DFT results

Hf5In3 (space group P6_3/mcm) by DFT (r2SCAN) => D(E) averaged from about 0.4 eV below to about 0.4 eV above EF 0.760 states/eV per atom
Mo4Ge3Si5 (space group P4mm), Nb substituting for Mo (site 4 of 4), 1 in 16 by hybrid DFT (HSE06) => D(E) averaged from about 0.4 eV below to about 0.4 eV above EF 0.125 states/eV per atom
PuGa6 (space group P4/nbm), plutonium-site lanthanum, sublattice concentration 1/4 by DFT-PBEsol (remark: not the ground state) => D(E) averaged from about 0.4 eV below to about 0.4 eV above EF 0.957 states/eV per atom, spin polarization near EF 70.82 %, net spin magnetisation per cell 16.15 Bohr magnetons, largest on-site spin moment 5.012 Bohr magnetons
Ru2Co2CuAl5 (space group P4/mmm) by SOGGA => D(E) averaged from about 0.4 eV below to about 0.4 eV above EF 0.475 states/eV per atom
LaPt4Zn6 (space group P-6m2) by optB88-vdW => D(E) averaged from about 0.4 eV below to about 0.4 eV above EF 0.358 states/eV per atom
Nb6VPt (space group I4/mmm), neutral platinum vacancy, 32-atom host supercell by r2SCAN+SOC => D(E) averaged from about 0.4 eV below to about 0.4 eV above EF 1.001 states/eV per atom
Hf3Zr2N4 (space group C2/m) by HSE12 => D(E) averaged from about 0.4 eV below to about 0.4 eV above EF 0.285 states/eV per atom
LaZn2GaGe (space group P4/nmm) by r2SCAN+D3(BJ)-ATM+SOC => D(E) averaged from about 0.4 eV below to about 0.4 eV above EF 0.209 states/eV per atom
Sc4CdGa11 (space group Amm2), close dopant pair by DFT-PBEsol => D(E) averaged from about 0.4 eV below to about 0.4 eV above EF 0.344 states/eV per atom, pair interaction energy (negative = attractive) -0.011 eV
Ca2AgC (space group Cmcm) by DFT (r2SCAN) => D(E) averaged from about 0.4 eV below to about 0.4 eV above EF 0.600 states/eV per atom
BiNiF6 (space group R-3) by DFT-PBEsol => D(E) averaged from about 0.4 eV below to about 0.4 eV above EF 0.340 states/eV per atom, largest on-site spin moment 0.885 Bohr magnetons
MoPt2Si3 (space group Pmc2_1), molybdenum-site vanadium, sublattice concentration 1/4 by hybrid DFT (HSE06) => D(E) averaged from about 0.4 eV below to about 0.4 eV above EF 0.146 states/eV per atom
Y8SbAs3Te4 (space group R-3m), neutral As vacancy, 32-atom cell by DFT (r2SCAN) => D(E) averaged from about 0.4 eV below to about 0.4 eV above EF 0.419 states/eV per atom
ScZrNi4Al2 (space group P-6m2), aluminum-site gallium, 25% Ga substitution by MS2 => D(E) averaged from about 0.4 eV below to about 0.4 eV above EF 0.628 states/eV per atom
TaMo2C2 (space group P4/mbm) by DFT (r2SCAN) => D(E) averaged from about 0.4 eV below to about 0.4 eV above EF 0.553 states/eV per atom
Y6CuBi2 (space group P31m), neutral antisite bismuth on the yttrium sublattice (11-fold site), 27-atom host supercell by DFT (r2SCAN) (remark: doubtful: two programs disagree under PBEsol) => D(E) averaged from about 0.4 eV below to about 0.4 eV above EF 0.666 states/eV per atom, net spin magnetisation per cell 10.82 Bohr magnetons, largest on-site spin moment 0.532 Bohr magnetons
AgCu2SnSe4 (space group I-42m), tin-site manganese, sublattice concentration 1/4 by optPBE-vdW => D(E) averaged from about 0.4 eV below to about 0.4 eV above EF 0.557 states/eV per atom, spin polarization near EF 6.83 %, net spin magnetisation per cell 2.454 Bohr magnetons, largest on-site spin moment 3.397 Bohr magnetons
Ta3Nb4C3N4 (space group P3m1) by DFT (LDA) => D(E) averaged from about 0.4 eV below to about 0.4 eV above EF 0.436 states/eV per atom
Pt5S3Se5Te2 (space group P3m1), selenium-site bismuth (site 5 of 5), 20% Bi substitution by r2SCAN+D3(BJ) => D(E) averaged from about 0.4 eV below to about 0.4 eV above EF 0.271 states/eV per atom
Y3Au2Ga (space group P4/mmm) by DFT (r2SCAN) => D(E) averaged from about 0.4 eV below to about 0.4 eV above EF 0.549 states/eV per atom, G_Hill 36.37 GPa, VRH Young's modulus 95.37 GPa, elastic modulus C11 125.1 GPa, elastic modulus C12 61.23 GPa, elastic modulus C13 64.96 GPa
IrRh3Cu3 (space group P6_3/m), neutral iridium vacancy, 28-atom host supercell by DFT (r2SCAN) => D(E) averaged from about 0.4 eV below to about 0.4 eV above EF 1.020 states/eV per atom
V4W5 (space group I4/mmm), vanadium-site titanium, 25% Ti substitution by r2SCAN+SOC => D(E) averaged from about 0.4 eV below to about 0.4 eV above EF 0.879 states/eV per atom
Ga6N5As (space group Cm), neutral gallium vacancy (site 5 of 6), 24-atom host supercell by MVS (remark: doubtful: a label or description may not fit the structure that was computed) => D(E) averaged from about 0.4 eV below to about 0.4 eV above EF 0.113 states/eV per atom
Sr3CaFe4O12 (space group Amm2), K substituting for Sr (site 3 of 3), 1 in 6 by HSE12 => D(E) averaged from about 0.4 eV below to about 0.4 eV above EF 0.064 states/eV per atom, spin polarization near EF 98.73 %, largest on-site spin moment 3.657 Bohr magnetons